Calculated properties

crystal & symmetry & system & theory & remark & work function [eV] \\
\hline
Rb2TiF5 & Immm & (010) surface, 15.8 Å film & SCAN+rVV10 & - & 2.51 \\
PtNiCu3 & Imm2 & (110) surface, 4.2 Å film & HSE & - & 5.09 \\
Cr2GaC & R-3m & (11-20) surface, 4.3 Å film & GGA-PBEsol & - & 4.23 \\
tetragonal AlPt$_{5}$(1 1 0) slab & No. 123 & 7.9 Å film & GGA-PBEsol & - & 5.40 \\
rhombohedral Fe$_{6}$Ge$_{4}$Zr(0001) slab & No. 166 & 19.7 Å film & GGA-PBEsol & not the ground state & 4.99 \\
monoclinic MoN$_{6}$Sc$_{5}$(0 1 0) slab & No. 12 & 14.0 Å film & r²SCAN & - & 2.55 \\
tetragonal B$_{2}$C$_{2}$Y(1 0 1) slab & No. 140 & 10.6 Å film & r2SCAN+D3(BJ) & - & 3.09 \\
tetragonal Ni$_{2}$Sb$_{2}$Sr(1 0 0) slab & No. 129 & 8.9 Å film & HSE & - & 3.95 \\
tetragonal In$_{3}$Zr(1 0 0) slab & No. 139 & 10.6 Å film & GGA-PBEsol & - & 4.23 \\
Ti4VN4 & I4/m & (001) surface, 4.2 Å film & LDA & - & 3.28 \\
tetragonal Cu$_{3}$Pt(1 0 0) slab & No. 139 & 5.6 Å film & r²SCAN & - & 4.91 \\
tetragonal Al$_{5}$Ti$_{4}$(1 1 0) slab & No. 139 & 6.1 Å film & HSE & - & 4.50 \\
orthorhombic MgPtSc(0 0 1) slab & No. 62 & 4.1 Å film & LDA & - & 3.05 \\
tetragonal Au$_{7}$Ge$_{2}$In(1 0 0) slab & No. 139 & 8.7 Å film & HSE & doubtful: the cells may differ in a second way, such as a distortion that only some of them made, so their differences needn't come from the stated change & 4.51 \\
trigonal CoF$_{6}$MgSn(11$\bar{2}$0) slab & No. 149 & 10.6 Å film & GGA-PBEsol & - & 5.02 \\
hexagonal FeH$_{3}$Na(11$\bar{2}$0) slab & No. 194 & 7.5 Å film & GGA-PBEsol & - & 3.43 \\